Calculated properties

| compound | case | functional | remark | lowest Xe ion impact energy that can deliver the threshold recoil for any residual damage [eV] | E_min of electrons to transfer Ed (any surviving defect) [keV] |
|---|---|---|---|---|---|
| hafnia (HfO2) | recoiling O atom, monoclinic baddeleyite, a < b < c, β = 99°, bonded to 3 Hf, 192-atom supercell at 0 K, recoil along [0.56 1 0.7], 55° from pointing at a bonded neighbour, impact parameter 0.8 Å to the O atom 2.7 Å ahead | r²SCAN molecular dynamics | this method missed its lab check in oxides; from the kinematics of one head-on collision with a free atom | 88.3 | 207 |